First-principles data

With transition-state theory on r2SCAN+rVV10, we obtain for an isolated Al adatom on Zn(0001) (remark: this method missed its lab check on barriers; only a scale, as the barrier is under 3 kT) a rate per path of hopping in the easiest direction (25 °C) of 6.8e+11 s⁻¹, a rate per path of hopping in the easiest direction (100 °C) of 8.9e+11 s⁻¹, a rate per path of hopping in the easiest direction (250 °C) of 1.2e+12 s⁻¹ and a rate per path of hopping in the easiest direction (400 °C) of 1.4e+12 s⁻¹.
With transition-state theory on PBEsol with r2SCAN+rVV10's prefactor, we obtain for a single Zr adatom on Ta(100) (remark: the same calculation in r2SCAN+rVV10 missed its lab check on barriers; functionals disagree on its spin) a rate per path of hopping in the easiest direction (25 °C) of 300000 s⁻¹, a rate per path of hopping in the easiest direction (100 °C) of 7.5e+06 s⁻¹, a rate per path of hopping in the easiest direction (250 °C) of 2.9e+08 s⁻¹ and a rate per path of hopping in the easiest direction (400 °C) of 2.2e+09 s⁻¹.
With transition-state theory on r2SCAN+rVV10, we obtain for an individual indium atom adsorbed on TiN(111) with a full fluorine adlayer continuing the nitrogen sublattice (remark: this method missed its lab check on barriers; an idealized termination; only a scale, as the barrier is under 3 kT) a rate per path of hopping in the easiest direction (100 °C) of 1.1e+11 s⁻¹, a rate per path of hopping in the easiest direction (250 °C) of 2.1e+11 s⁻¹ and a rate per path of hopping in the easiest direction (400 °C) of 3.1e+11 s⁻¹.
With transition-state theory on r2SCAN+rVV10, we obtain for a single Cu adatom on Al(111) with Pb in a quarter of its top layer (remark: not checked against measurements; the adatom is metastable, as it's lower once it enters or rearranges the surface; the added element's arrangement is assumed) a rate per path of hopping in the easiest direction (25 °C) of 0.24 s⁻¹, a rate per path of hopping in the easiest direction (100 °C) of 110 s⁻¹, a rate per path of hopping in the easiest direction (250 °C) of 120000 s⁻¹ and a rate per path of hopping in the easiest direction (400 °C) of 5.6e+06 s⁻¹.